DFT results

| crystal | symmetry | theory | bulk modulus [GPa] |
|---|---|---|---|
| Al$_5$AsP$_4$ | R-3m | MACE-MPA-0 (machine-learned potential) | 94 |